the decomposition of adsorbed Al(CH₃CH(CH₃)O)(C₂H₅)₂ to adsorbed Al(C₂H₅)₂ and CH₃CH(CH₃)O on aluminum-terminated Al₃Ti(110) was studied in harmonic transition-state theory on RPBE//rev-vdW-DF2 (remark: only an estimate, as no saddle converged; a reactant or product has no intact minimum), where its common logarithm of the rate constant of the back reaction in s⁻¹ per site, at 300 °C and unit coverages equals 6.0.

Within rev-vdW-DF2//r2SCAN+rVV10, the reaction Ru(EtCp)2 → Ru(EtCp)* + EtCp* (Ru(EtCp)2 = bis(ethylcyclopentadienyl)ruthenium) on clean Mo(110) surface (1.12 nm² of surface per supercell) (remark: not checked against measurements) is found to have an E(adsorbed products) − E(separated reactants), with the surface annealed of -3.89 eV.

Within ωB97M-V//PBE0-D3(BJ), the gas-phase reaction [LaH3]2 → 2 LaH3 (remark: not checked against measurements) is found to have an enthalpy of dissociation at 298 K of 292.5 kJ/mol, a reaction Gibbs free energy at 298 K and 1 bar of 237 kJ/mol, a reaction Gibbs free energy at 500 K and 1 bar of 200 kJ/mol and a reaction Gibbs free energy at 700 K and 1 bar of 163 kJ/mol.

Within r²SCAN, SiO2 (P3121) (α-quartz structure, in biaxial tension in (11-20), equal strains in the plane, free along its normal) is found to have an out-of-plane strain at 16% biaxial strain of -10.3 %, an out-of-plane strain at 18% biaxial strain of -12.3 %, an out-of-plane strain at 20% biaxial strain of -14.3 %, an out-of-plane strain at 22% biaxial strain of -16.3 % and an out-of-plane strain at 24% biaxial strain of -18.2 %.